{"compound": "AuBiSb", "space_group": "C2", "method": "r2SCAN+rVV10", "density [g/cm³]": 10.33, "energy above competing phases [meV/atom]": 53, "cohesive energy [eV/atom]": 3.03, "states at Fermi level [per eV per atom]": 0.32}
{"compound": "forsterite (magnesium orthosilicate)", "method": "r2SCAN meta-GGA", "density [g/cm³]": 3.23, "energy above competing phases [meV/atom]": -28, "cohesive energy [eV/atom]": 5.86, "experimental value": "density = 3.22 g/cm³ (olivine)"}
{"compound": "cubic palladium silicide", "space_group": "Fm-3m", "method": "r2SCAN meta-GGA", "density [g/cm³]": 8.71, "energy above competing phases [meV/atom]": 64, "cohesive energy [eV/atom]": 4.91, "states at Fermi level [per eV per atom]": 0.61, "experimental value": "Pd2Si (hexagonal, large cell, P-62m): density = 9.46 g/cm³"}
{"compound": "tetragonal CdBaPF", "space_group": "P4/nmm", "method": "r2SCAN+rVV10", "density [g/cm³]": 5.64, "energy above competing phases [meV/atom]": -18, "cohesive energy [eV/atom]": 4.06}
{"compound": "orthorhombic RhBa", "space_group": "Cmcm", "method": "r2SCAN meta-GGA", "density [g/cm³]": 6.56, "energy above competing phases [meV/atom]": 8, "cohesive energy [eV/atom]": 3.94, "states at Fermi level [per eV per atom]": 0.62}
{"compound": "rhombohedral AlZnSbTe", "space_group": "R3m", "method": "r2SCAN+rVV10", "density [g/cm³]": 4.94, "energy above competing phases [meV/atom]": 9, "cohesive energy [eV/atom]": 3.04}
{"compound": "rhombohedral Hf2AsTe2", "space_group": "R-3m", "method": "DFT (PBEsol)", "density [g/cm³]": 9.19, "energy above competing phases [meV/atom]": -18, "states at Fermi level [per eV per atom]": 0.33}
{"compound": "hexagonal V2Ti3Ge3", "space_group": "P6_3/mcm", "method": "r2SCAN+rVV10", "density [g/cm³]": 6.41, "energy above competing phases [meV/atom]": -29, "cohesive energy [eV/atom]": 5.30, "states at Fermi level [per eV per atom]": 0.43}
{"compound": "orthorhombic Ga3Cu2Sr", "space_group": "Cmcm", "method": "r2SCAN+rVV10", "density [g/cm³]": 6.66, "energy above competing phases [meV/atom]": -2, "cohesive energy [eV/atom]": 3.59, "states at Fermi level [per eV per atom]": 0.18}
{"compound": "RbPaF6", "space_group": "Cmme", "method": "r2SCAN+rVV10", "density [g/cm³]": 4.85, "energy above competing phases [meV/atom]": 123, "cohesive energy [eV/atom]": 5.42}
{"compound": "monoclinic Sn2Cd2As3P", "space_group": "C2", "method": "r2SCAN+rVV10", "density [g/cm³]": 5.47, "energy above competing phases [meV/atom]": 2, "cohesive energy [eV/atom]": 2.96}
{"compound": "orthorhombic HfCs2O3", "space_group": "Cmcm", "method": "r2SCAN+rVV10", "density [g/cm³]": 6.48, "energy above competing phases [meV/atom]": -82, "cohesive energy [eV/atom]": 5.56}
{"compound": "orthorhombic SnCdLi2S4", "space_group": "Pmn2_1", "method": "r2SCAN+rVV10", "density [g/cm³]": 3.45, "energy above competing phases [meV/atom]": -11, "cohesive energy [eV/atom]": 3.55}
{"compound": "rhombohedral Tl3Pt2", "space_group": "R-3c", "method": "r2SCAN meta-GGA", "density [g/cm³]": 13.40, "energy above competing phases [meV/atom]": 34, "cohesive energy [eV/atom]": 3.64, "states at Fermi level [per eV per atom]": 0.44}
{"compound": "monoclinic Pt5B2", "space_group": "C2/c", "method": "r2SCAN meta-GGA", "density [g/cm³]": 18.25, "energy above competing phases [meV/atom]": 72, "cohesive energy [eV/atom]": 6.01, "states at Fermi level [per eV per atom]": 0.31}
{"compound": "rhombohedral Y2SiTe", "space_group": "R-3m", "method": "r2SCAN meta-GGA", "density [g/cm³]": 5.02, "energy above competing phases [meV/atom]": 11, "cohesive energy [eV/atom]": 5.09, "states at Fermi level [per eV per atom]": 0.11}
{"compound": "CuAu-ordered AlGaAs2", "method": "r2SCAN meta-GGA", "density [g/cm³]": 4.48, "energy above competing phases [meV/atom]": 4, "cohesive energy [eV/atom]": 3.58}
{"compound": "monoclinic Cu2Ba2O3", "space_group": "C2/m", "method": "r2SCAN meta-GGA", "density [g/cm³]": 5.05, "energy above competing phases [meV/atom]": 41, "cohesive energy [eV/atom]": 4.75}
{"compound": "rhombohedral Cr7Nb6", "space_group": "R-3m", "method": "r2SCAN meta-GGA", "density [g/cm³]": 7.96, "energy above competing phases [meV/atom]": 160, "cohesive energy [eV/atom]": 4.69, "states at Fermi level [per eV per atom]": 0.93}
{"compound": "Ni3AlO6", "space_group": "P-3m1", "method": "r2SCAN meta-GGA", "density [g/cm³]": 5.07, "cohesive energy [eV/atom]": 5.04, "states at Fermi level [per eV per atom]": 0.22}
{"compound": "orthorhombic Cs2Te2", "space_group": "Pbam", "method": "r2SCAN+rVV10", "density [g/cm³]": 4.94, "energy above competing phases [meV/atom]": -43, "cohesive energy [eV/atom]": 2.74}
{"compound": "Ba5Sb2O2", "space_group": "Cc", "method": "r2SCAN meta-GGA", "density [g/cm³]": 5.02, "energy above competing phases [meV/atom]": 26, "cohesive energy [eV/atom]": 4.31}
{"compound": "Hg8Cd3TiTe12", "space_group": "P1", "method": "r2SCAN+rVV10", "density [g/cm³]": 7.05, "energy above competing phases [meV/atom]": 58, "cohesive energy [eV/atom]": 2.14}
{"compound": "Dy3Fe2B2N3", "space_group": "I4/mmm", "system": "no spin", "method": "r2SCAN meta-GGA", "density [g/cm³]": 9.25, "states at Fermi level [per eV per atom]": 0.348}
{"compound": "tetragonal Zn4RuY2", "space_group": "P4/nmm", "method": "r2SCAN meta-GGA", "density [g/cm³]": 7.12, "energy above competing phases [meV/atom]": -30, "cohesive energy [eV/atom]": 3.35, "states at Fermi level [per eV per atom]": 0.13}
{"compound": "monoclinic In2Ag2TeSe3", "space_group": "C2", "method": "r2SCAN+rVV10", "density [g/cm³]": 5.80, "energy above competing phases [meV/atom]": 8, "cohesive energy [eV/atom]": 3.23}
{"compound": "La6FeSn2", "space_group": "P-62m", "method": "r2SCAN meta-GGA", "density [g/cm³]": 6.54, "energy above competing phases [meV/atom]": 27, "cohesive energy [eV/atom]": 4.33, "states at Fermi level [per eV per atom]": 0.63}
{"compound": "titanium aluminum carbide 312 MAX phase", "method": "r2SCAN+rVV10", "density [g/cm³]": 4.28, "energy above competing phases [meV/atom]": -9, "cohesive energy [eV/atom]": 6.55, "states at Fermi level [per eV per atom]": 0.28, "experimental value": "density = 4.2 g/cm³ (312 MAX phase)"}
{"compound": "orthorhombic In2MgCu2S5", "space_group": "C222_1", "method": "r2SCAN meta-GGA", "density [g/cm³]": 4.20, "energy above competing phases [meV/atom]": 12, "cohesive energy [eV/atom]": 3.73}
{"compound": "V7Cr", "space_group": "I4/mmm", "method": "r2SCAN meta-GGA", "density [g/cm³]": 6.52, "cohesive energy [eV/atom]": 4.51, "states at Fermi level [per eV per atom]": 1.50}
{"compound": "triclinic AgSi23O48", "space_group": "P1", "method": "r2SCAN meta-GGA", "density [g/cm³]": 1.50, "energy above competing phases [meV/atom]": 88, "cohesive energy [eV/atom]": 6.24}
{"compound": "triclinic CuPb11Cs12Br24Cl12", "space_group": "P-1", "method": "HSEsol", "density [g/cm³]": 4.86, "energy above competing phases [meV/atom]": 17}